Calculated properties

La4O4TeS (space group Cmmm, no. 65) (-0.8% biaxial strain in the (100) plane) was studied in PBEsol, where its calculated minimum direct band gap equals 2.381 eV.
CsLiH4N2 (space group Pm, no. 6) was studied in PBEsol, where its average nearest-neighbor distance at the 5-coordinate Li site equals 2.010 Å.
In4AlPAs4 (space group Imm2, no. 44) was studied in PBEsol (remark: without LO-TO splitting), where its highest phonon wavenumber at q = 0 (without LO–TO splitting) equals 372 1/cm.
Within PBEsol, Mg3Nb2 (space group R-3m, no. 166) is found to have a formation energy of 0.2 eV/atom.